Calculated properties

[DFT-r2SCAN] Mg17Y2 (R-3m, #166): slope of wavenumber versus pressure for the highest mode at the Brillouin zone centre = 10.99 cm⁻¹ per GPa, Grüneisen constant of the highest-wavenumber vibration at the Brillouin zone centre = 1.31, pressure coefficient of the highest-frequency Raman mode = 10.17 cm⁻¹ per GPa, γ_min for Γ-point modes with ω > 50 cm⁻¹ = 0.46, bulk modulus K under hydrostatic loading = 41 GPa
[DFT-r2SCAN] Ca2Tl2O5 (Cmcm, #63): slope of wavenumber versus pressure for the highest mode at the Brillouin zone centre = 6.41 cm⁻¹ per GPa, Grüneisen constant of the highest-wavenumber vibration at the Brillouin zone centre = 1.47, pressure coefficient of the highest-frequency Raman mode = 6.41 cm⁻¹ per GPa, γ_min for Γ-point modes with ω > 50 cm⁻¹ = 0.55, bulk modulus K under hydrostatic loading = 119 GPa, highest zone-centre vibrational wavenumber excluding the longitudinal-optical (LO) shift = 520 cm⁻¹
[DFT-PBEsol] AlWGe (P3212, #153): slope of wavenumber versus pressure for the highest mode at the Brillouin zone centre = 2.89 cm⁻¹ per GPa, Grüneisen constant of the highest-wavenumber vibration at the Brillouin zone centre = 1.45, pressure coefficient of the highest-frequency Raman mode = 2.89 cm⁻¹ per GPa, γ_min for Γ-point modes with ω > 50 cm⁻¹ = 0.69, bulk modulus K under hydrostatic loading = 187 GPa, highest zone-centre vibrational wavenumber excluding the longitudinal-optical (LO) shift = 374 cm⁻¹
[DFT-r2SCAN] Al2BeSe4 (Fd-3m, #227): slope of wavenumber versus pressure for the highest mode at the Brillouin zone centre = 7.80 cm⁻¹ per GPa, Grüneisen constant of the highest-wavenumber vibration at the Brillouin zone centre = 1.35, pressure coefficient of the highest-frequency Raman mode = 11.61 cm⁻¹ per GPa, γ_min for Γ-point modes with ω > 50 cm⁻¹ = -0.21, bulk modulus K under hydrostatic loading = 79 GPa, highest zone-centre vibrational wavenumber excluding the longitudinal-optical (LO) shift = 459 cm⁻¹
[DFT-r2SCAN] Ni2CaSi2 (I4/mmm, #139): slope of wavenumber versus pressure for the highest mode at the Brillouin zone centre = 4.28 cm⁻¹ per GPa, Grüneisen constant of the highest-wavenumber vibration at the Brillouin zone centre = 1.35, pressure coefficient of the highest-frequency Raman mode = 3.94 cm⁻¹ per GPa, γ_min for Γ-point modes with ω > 50 cm⁻¹ = 1.19, bulk modulus K under hydrostatic loading = 112 GPa, highest zone-centre vibrational wavenumber excluding the longitudinal-optical (LO) shift = 358 cm⁻¹
[DFT-r2SCAN] AlTiGe (Cmcm, #63): slope of wavenumber versus pressure for the highest mode at the Brillouin zone centre = 4.50 cm⁻¹ per GPa, Grüneisen constant of the highest-wavenumber vibration at the Brillouin zone centre = 1.39, pressure coefficient of the highest-frequency Raman mode = 4.50 cm⁻¹ per GPa, γ_min for Γ-point modes with ω > 50 cm⁻¹ = 1.39, bulk modulus K under hydrostatic loading = 116 GPa, highest zone-centre vibrational wavenumber excluding the longitudinal-optical (LO) shift = 376 cm⁻¹
[r2SCAN+U] GaCo4LiO8 (F-43m, #216): slope of wavenumber versus pressure for the highest mode at the Brillouin zone centre = 5.37 cm⁻¹ per GPa, Grüneisen constant of the highest-wavenumber vibration at the Brillouin zone centre = 1.49, pressure coefficient of the highest-frequency Raman mode = 5.37 cm⁻¹ per GPa, γ_min for Γ-point modes with ω > 50 cm⁻¹ = 0.26, bulk modulus K under hydrostatic loading = 205 GPa, highest zone-centre vibrational wavenumber excluding the longitudinal-optical (LO) shift = 739 cm⁻¹
[DFT-PBEsol] V5Ge3 (I4/mcm, #140): slope of wavenumber versus pressure for the highest mode at the Brillouin zone centre = 3.54 cm⁻¹ per GPa, Grüneisen constant of the highest-wavenumber vibration at the Brillouin zone centre = 1.80, pressure coefficient of the highest-frequency Raman mode = 3.28 cm⁻¹ per GPa, γ_min for Γ-point modes with ω > 50 cm⁻¹ = 0.97, bulk modulus K under hydrostatic loading = 192 GPa, highest zone-centre vibrational wavenumber excluding the longitudinal-optical (LO) shift = 377 cm⁻¹
[DFT-r2SCAN] NiCo3Si4 (R3, #146): slope of wavenumber versus pressure for the highest mode at the Brillouin zone centre = 3.12 cm⁻¹ per GPa, Grüneisen constant of the highest-wavenumber vibration at the Brillouin zone centre = 1.71, pressure coefficient of the highest-frequency Raman mode = 3.12 cm⁻¹ per GPa, γ_min for Γ-point modes with ω > 50 cm⁻¹ = 1.33, bulk modulus K under hydrostatic loading = 238 GPa, highest zone-centre vibrational wavenumber excluding the longitudinal-optical (LO) shift = 435 cm⁻¹
[r2SCAN+rVV10] chalcopyrite MgSnAs2 (I-42d): slope of wavenumber versus pressure for the highest mode at the Brillouin zone centre = 8.43 cm⁻¹ per GPa, Grüneisen constant of the highest-wavenumber vibration at the Brillouin zone centre = 1.58, pressure coefficient of the highest-frequency Raman mode = 8.43 cm⁻¹ per GPa, γ_min for Γ-point modes with ω > 50 cm⁻¹ = -2.24, bulk modulus K under hydrostatic loading = 55 GPa, highest zone-centre vibrational wavenumber excluding the longitudinal-optical (LO) shift = 294 cm⁻¹
[r2SCAN+rVV10] SnGa2Tc (P21/c, #14): slope of wavenumber versus pressure for the highest mode at the Brillouin zone centre = 4.51 cm⁻¹ per GPa, Grüneisen constant of the highest-wavenumber vibration at the Brillouin zone centre = 1.75, pressure coefficient of the highest-frequency Raman mode = 4.89 cm⁻¹ per GPa, γ_min for Γ-point modes with ω > 50 cm⁻¹ = -0.77, bulk modulus K under hydrostatic loading = 115 GPa, highest zone-centre vibrational wavenumber excluding the longitudinal-optical (LO) shift = 297 cm⁻¹
[DFT-r2SCAN] BeCu2SiSe4 (Pc, #7): slope of wavenumber versus pressure for the highest mode at the Brillouin zone centre = 9.84 cm⁻¹ per GPa, Grüneisen constant of the highest-wavenumber vibration at the Brillouin zone centre = 1.48, pressure coefficient of the highest-frequency Raman mode = 9.84 cm⁻¹ per GPa, γ_min for Γ-point modes with ω > 50 cm⁻¹ = -0.64, bulk modulus K under hydrostatic loading = 75 GPa, highest zone-centre vibrational wavenumber excluding the longitudinal-optical (LO) shift = 500 cm⁻¹
[DFT-r2SCAN] Tm15H4O15F11 (P3m1, #156): slope of wavenumber versus pressure for the highest mode at the Brillouin zone centre = 24.87 cm⁻¹ per GPa, Grüneisen constant of the highest-wavenumber vibration at the Brillouin zone centre = 2.54, pressure coefficient of the highest-frequency Raman-active mode = 24.87 cm⁻¹ per GPa, γ_min for Γ-point modes with ω > 50 cm⁻¹ = 0.42, bulk modulus K under hydrostatic loading = 123 GPa, highest zone-centre vibrational wavenumber excluding the longitudinal-optical (LO) shift = 1199 cm⁻¹
[DFT-PBEsol] Os4Si3 (Pnma, #62): slope of wavenumber versus pressure for the highest mode at the Brillouin zone centre = 2.34 cm⁻¹ per GPa, Grüneisen constant of the highest-wavenumber vibration at the Brillouin zone centre = 1.71, pressure coefficient of the highest-frequency Raman mode = 2.34 cm⁻¹ per GPa, γ_min for Γ-point modes with ω > 50 cm⁻¹ = -1.47, bulk modulus K under hydrostatic loading = 304 GPa, highest zone-centre vibrational wavenumber excluding the longitudinal-optical (LO) shift = 417 cm⁻¹